Simulation summary

tetragonal V2Pt (001) surface in I4/mmm, thickness t = 11.8 Å by GAM (remark: doubtful: it includes the strain energy of another functional's geometry) → γ_surf 3.67 J/m²
orthorhombic In3AlN4 in Amm2, neutral O in an interstitial position, pure-element reservoirs, 32-atom supercell by HSE06 (remark: doubtful: it includes the strain energy of another functional's geometry) → defect formation enthalpy ΔHf -0.34 eV
monoclinic Zr3Ru4Ga in C2/m by mTASK → density of states within about 0.4 eV of the Fermi energy 0.349 states/eV per atom
ScTaO4 in P21, N substituting for O (site 4 of 4), 6.25% N by r2SCAN → total spin magnetic moment of the cell 0.999 Bohr magnetons, largest atomic spin magnetic moment 0.520 Bohr magnetons
2H-WS2 in P63/mmc, substitutional Sn impurity at the W site, substitution level 1/8 by LDA (remark: doubtful: it includes the strain energy of another functional's geometry) → ΔE_sub 5.48 eV
tetragonal PdAu6Cu in P4/mmm, neutral Au vacancy (next to 8 Au and 4 Cu), 32-atom host supercell by PBEsol → density of states within about 0.4 eV of the Fermi energy 0.321 states/eV per atom
rhombohedral V6Cr7 in R-3m, substitutional Mo impurity at the vanadium site (15-fold site), substitution level 1/24 by r2SCAN → length of lattice vector a 4.698 Å, lattice constant c 25.66 Å, avg. dopant–NN distance (15 neighbors) 2.815 Å, lattice volume change on a per-atom basis 0.288 %
hexagonal InGaO3, substitutional Lu impurity at the In site, substitution level 1/6 by DD-RSH-CAM+SOC → calculated largest spacing between adjacent energy levels near the Fermi level 4.846 eV, calculated energy gap between occupied and unoccupied states 4.846 eV; vs experimental value: undoped InGaO3 (β-Ga2O3 type, C2/m): band gap 3.3 eV (approximate)
BaAgCuSb2 in P4/nmm, (100) surface, 9.4 Å film by TM → calculated band-gap energy 0.00 eV
tetragonal SrAuCuGe2 (100) surface in I-4m2, thickness t = 4.3 Å by r2SCAN+SOC → density of states within about 0.2 eV of the Fermi energy 0.561 states/eV per atom
Sc4SbTe3 in C2/m, I substituting for Te (site 1 of 2), 1 in 18 by HSE06 → ΔE_sub 1.38 eV
tetragonal PtNi2CuAl4 (110) surface in P4mm, thickness t = 4.1 Å by r2SCAN+rVV10 → vacuum work function 4.86 eV